{"formula": "rock-salt scandium nitride", "xc": "GGA-PBEsol", "Poisson's ratio (Hill)": 0.190, "polycrystalline longitudinal elastic wave velocity v_l [km/s]": 9.971, "v_t (polycrystal) [km/s]": 6.166, "Θ_D (elastic) [K]": 906.7, "experiment": "Debye temperature 721 K"}
{"formula": "GeSi3", "sg": "P-4m2, #115", "case": "(001) plane strained biaxially by -1.6%", "xc": "r²SCAN", "relative change in the (001) interplanar spacing [%]": 1.156}